Formula & Case & Theory & Remark & Result \\
\hline
amorphous phase of In-Ga-Zn-O with 1:1:4 cation stoichiometry & O atom (bonded to 4 Zn; 2.72 Å from the defect) at interstitial H (charge -1; as a hydroxyl; nearest metals Zn at 2.5 Å, Zn at 2.5 Å, In at 2.7 Å, Zn at 2.7 Å and Zn at 2.8 Å) & LAK on r2SCAN geometries & such values missed their lab check; a learned potential made the glass; metals trap two of the electrons, and in HSE06 such forms are almost never as stable as charge +1; includes a lasting rearrangement of the glass & oxygen-17 quadrupolar coupling C_Q -2.06 MHz \\
amorphous phase of In-Ga-Zn-O with 4:1:1 cation stoichiometry & O atom (bonded to 4 In at 2.02 to 2.52 Å), pristine, quenched model 6 & LAK on r2SCAN geometries & such values missed their lab check; a learned potential made the glass; the sign means little, as η is near 1 & oxygen-17 quadrupolar coupling C_Q -2.63 MHz \\
a-GaZnO (Ga:Zn = 2:1) & O atom (bonded to 3 Ga and 1 Zn; 3.09 Å from the defect) at interstitial H (charge -1; as a hydroxyl; nearest metals Ga at 2.4 Å, Ga at 2.6 Å, Ga at 2.8 Å, Ga at 2.9 Å and Ga at 3.1 Å) & HSE06 on r2SCAN geometries & such values missed their lab check; a learned potential made the glass; metals trap two of the electrons & oxygen-17 quadrupolar coupling C_Q 3.93 MHz \\
a-InGaO (In:Ga = 1:5) & O atom (bonded to 1 In and 2 Ga; 2.60 Å from the defect) at interstitial H (charge -1; as H on metal; nearest metals Ga at 1.5 Å, In at 2.3 Å, Ga at 2.3 Å, Ga at 3.5 Å and Ga at 3.5 Å) & HSE06 on r2SCAN geometries & such values missed their lab check; a learned potential made the glass; usually not the lowest form at this charge; includes a lasting rearrangement of the glass & oxygen-17 quadrupolar coupling C_Q 5.66 MHz \\
a-InZnO (In:Zn = 1:5) & O atom (neighbours Zn at 1.90 Å (which has 3 O), Zn at 1.98 Å (4 O), Zn at 2.02 Å (4 O), In at 2.44 Å (6 O); 2.45 Å from the defect) at an O vacancy (charge +2; the missing O was bonded to 4 Zn; nearest metals Zn at 2.0 Å, Zn at 2.1 Å, Zn at 2.3 Å, Zn at 2.5 Å and Zn at 3.3 Å) & HSE06 on r2SCAN geometries & such values missed their lab check; a learned potential made the glass; includes a lasting rearrangement of the glass & oxygen-17 quadrupolar coupling C_Q -1.71 MHz; electric-field-gradient (EFG) asymmetry η 0.63 \\
amorphous phase of In-Ga-Zn-O with 10:1:1 cation stoichiometry & O atom (bonded to 3 In and 1 Zn; 3.65 Å from the defect) at an O vacancy (charge +2; the missing O was bonded to 2 In and 1 Zn; nearest metals Zn at 1.9 Å, In at 2.2 Å, In at 2.3 Å, In at 3.2 Å and In at 3.5 Å) & HSE06 on r2SCAN geometries & such values missed their lab check; a learned potential made the glass; the sign means little, as η is near 1 & oxygen-17 quadrupolar coupling C_Q 2.05 MHz \\
amorphous phase of In-Ga-Zn-O with 1:4:1 cation stoichiometry & O atom (bonded to 3 Ga; 2.89 Å from the defect) at an O vacancy (charge +2; the missing O was bonded to 1 In, 2 Ga and 1 Zn; nearest metals Ga at 1.9 Å, Zn at 2.2 Å, In at 2.3 Å, Ga at 2.4 Å and Ga at 3.5 Å) & HSE06 on r2SCAN geometries & such values missed their lab check; a learned potential made the glass; includes a lasting rearrangement of the glass & oxygen-17 quadrupolar coupling C_Q 5.80 MHz \\
amorphous phase of In-Ga-Zn-O with 2:1:3 cation stoichiometry & O atom (bonded to 3 In, 1 Ga and 1 Zn; to 2 In and 1 Ga without the defect; 3.88 Å from the defect) at an O vacancy (charge +2; the missing O was bonded to 3 In and 1 Zn; nearest metals In at 2.1 Å, In at 2.4 Å, In at 2.7 Å, Zn at 2.8 Å and Zn at 3.4 Å) & HSE06 on r2SCAN geometries & such values missed their lab check; a learned potential made the glass; includes a lasting rearrangement of the glass & oxygen-17 quadrupolar coupling C_Q -2.04 MHz \\
amorphous In-Ga-Zn oxide (In:Ga:Zn = 2:3:1) & O atom (bonded to 1 In and 2 Ga at 1.83 to 2.10 Å), defect-free, quenched sample 3 & LAK on r2SCAN geometries & such values missed their lab check; a learned potential made the glass & oxygen-17 quadrupolar coupling C_Q 4.42 MHz \\
a-InGaO (In:Ga = 2:1) & O atom (bonded to 3 In and 1 Ga; 3.65 Å from the defect) at an O vacancy holding one H (charge +1; as H on metal; the missing O was bonded to 4 In; nearest metals In at 2.0 Å, In at 2.3 Å, In at 2.4 Å, In at 2.5 Å and In at 3.3 Å) & HSE06 on r2SCAN geometries & such values missed their lab check; a learned potential made the glass; includes a lasting rearrangement of the glass & oxygen-17 quadrupolar coupling C_Q -2.59 MHz \\
amorphous In-Ga-Zn oxide (In:Ga:Zn = 1:3:2) & O atom (bonded to 2 Ga and 1 Zn; 2.55 Å from the defect) (the lower in coupling of 2 such) at interstitial H (charge -1; as H on metal; nearest metals Ga at 1.8 Å, In at 2.1 Å, Ga at 2.5 Å, Zn at 2.6 Å and Ga at 2.6 Å) & LAK on r2SCAN geometries & such values missed their lab check; a learned potential made the glass; usually not the lowest form at this charge & oxygen-17 quadrupolar coupling C_Q 5.23 MHz \\
amorphous Ga-Zn oxide (Ga:Zn = 1:2) & O atom (bonded to 4 Zn; to 5 Zn without the defect; 2.81 Å from the defect) at an O vacancy (charge 0; the missing O was bonded to 1 Ga and 3 Zn; nearest metals Zn at 1.6 Å, Zn at 1.7 Å, Ga at 1.8 Å, Zn at 2.3 Å and Zn at 3.5 Å) & LAK on r2SCAN geometries & such values missed their lab check; a learned potential made the glass & oxygen-17 quadrupolar coupling C_Q 3.11 MHz \\
a-InZnO (In:Zn = 5:1) & O atom (bonded to 4 In at 2.18 to 2.28 Å) (the lower in coupling of 2 such), pristine, quenched model 6 & r2SCAN with semicore states & such values missed their lab check; a learned potential made the glass & oxygen-17 quadrupolar coupling C_Q -2.82 MHz \\
amorphous Ga-Zn oxide (Ga:Zn = 1:5) & O atom (of a hydroxyl; neighbours Ga at 1.86 Å (which has 4 O), Zn at 2.05 Å (4 O); H at 0.983 Å; 0.98 Å from the defect) at interstitial H (charge -1; as a hydroxyl; nearest metals Ga at 2.4 Å, Zn at 2.4 Å, Zn at 2.8 Å, Zn at 3.0 Å and Zn at 3.1 Å) & HSE06 on r2SCAN geometries & such values missed their lab check; a learned potential made the glass; metals trap two of the electrons, and in HSE06 such forms are almost never as stable as charge +1; includes a lasting rearrangement of the glass & oxygen-17 quadrupolar coupling C_Q -5.84 MHz; electric-field-gradient (EFG) asymmetry η 0.49 \\
amorphous In$_{2}$O$_{3}$ & O atom (bonded to 3 In; 2.70 Å from the defect) at an O vacancy holding one H (charge +1; as H on metal; the missing O was bonded to 4 In; nearest metals In at 2.2 Å, In at 2.3 Å, In at 2.3 Å, In at 2.6 Å and In at 3.9 Å) & LAK on r2SCAN geometries & such values missed their lab check; a learned potential made the glass & oxygen-17 quadrupolar coupling C_Q 3.36 MHz \\
a-InZnO (In:Zn = 1:2) & O atom (bonded to 2 In and 2 Zn at 1.92 to 2.33 Å), pristine, quenched model 5 & LAK on r2SCAN geometries & such values missed their lab check; a learned potential made the glass & oxygen-17 quadrupolar coupling C_Q -2.58 MHz \\